First-principles data

A Ga atom (bonded to 4 O; 3.93 Å from the defect) at an O vacancy (charge +2; the missing O was bonded to 2 In and 1 Ga; nearest metals In at 2.3 Å, In at 2.5 Å, Ga at 3.0 Å, In at 3.2 Å and Ga at 3.4 Å) in amorphous InGaZnO4 was studied in HSE06 on r2SCAN geometries (remark: such values missed their lab check; a learned potential made the glass), where its quadrupole coupling C_Q of ⁷¹Ga equals 17.1 MHz.